Calculated properties

With G0W0 with the Bethe-Salpeter equation (from r2SCAN), we obtain for rosiaite-type SrSb2O6 an energy of the lowest direct exciton by G0W0 and the Bethe-Salpeter equation of 5.36 eV and a theoretical binding energy of the exciton that the optical gap counts of 0.58 eV.